## tetragonal K1 Na1 O6 Ta2 in P4/mmm, No. 123
PBE results
remark: without LO-TO splitting
highest optical phonon frequency at Γ: 847 cm^-1

## cubic Ag1 Cu2 Sb1 in F4̄3m, No. 216
r2SCAN results
mean density of states in a window of roughly ±0.2 eV centred on EF: 0.287 states/eV per atom
avg. Fermi velocity vF: 6.446 10⁵ m/s

## monoclinic Co1 Mg6 Ni2 in P2, No. 3, biaxially strained by +2% in the (001) plane, cell otherwise fixed
PBE results
mean density of states in a window of roughly ±0.4 eV centred on EF: 0.664 states/eV per atom
spin polarisation near the Fermi level: -28.20 %
maximum local spin moment: 1.049 μ_B

## trigonal Pb2 S3 Sn1 in P3̄m1, No. 164, at 2 gigapascals
PBE results
volume: 25.5 Å3/atom